r2SCAN run on K2CrO3 [C2/c] finished: energy of a vacancy of O in a face = 4.89 eV
HSE06 run on CrN₃₆W₁₈Zn₁₇ [#12] finished: theoretical band gap = 0.94 eV
HSE06 (on a learned potential's structures, which DFT didn't relax again where its forces were small, with any size correction from that potential's own relaxations, and in HSE06's lattice) run on wolframite InTaO4 [P2/c] finished: migration barrier for interstitial Cu along the easiest path, by HSE06 = 0.423 eV
r2SCAN+rVV10 run on Sr2ZnAsP [Cmc21] finished: net magnetic moment = 0.00 μB/atom
r2SCAN+rVV10 run on Ba₃OSb₂(010) surface [#55] finished: semilocal electron affinity = 1.19 eV, semilocal ionisation energy = 1.85 eV
r2SCAN run on AlN₃Sc₄(10-12) surface [#194] finished: work function = 3.05 eV
revTPSS run on Ga₄₁Mo₈ [#148] finished: density = 7.23 g/cm³, states at Fermi level = 0.41 per eV per atom
r2SCANh run on Ag₈Al₇MoO₁₆ [#164] finished: theoretical band gap = 1.03 eV
r2SCAN run on hP12-WB2 [P63/mmc], (20-25) surface finished: surface energy = 2.50 J/m2
LDA run on NO₂Zr₅ [#15] finished: density = 7.28 g/cm³, energy above competing phases = 48 meV/atom, states at Fermi level = 0.45 per eV per atom
B3LYP run on Ca₇O₃₂PtZn₂₄ [#1] finished: density = 4.93 g/cm³
r2SCAN run on CeMnO₆Sr₂ [#14] finished: largest atomic moment = 2.53 μB, magnetisation = 0.00 T, lead of parallel spins over the best other order = -8 meV per magnetic atom